| crystal | method | remark | AF thermal conductivity at 600 K [W m-1 K-1] |
|---|---|---|---|
| amorphous Ge–Ti–Si–Ta–O (10.7 at.% Ge, 8.8 at.% Ti, 7.8 at.% Si, 5.2 at.% Ta and 67.5 at.% O) | r²SCAN+rVV10 | a learned potential made the glass; this method failed its lab check; its conductivities tend to be low | 0.755 |